r2SCAN+U run on SrCr3O(PO4)3 in P21/m finished: average electron effective mass = 3.90 m_e
DFT-r2SCAN run on B-type holmia finished: average electron effective mass = 1.10 m_e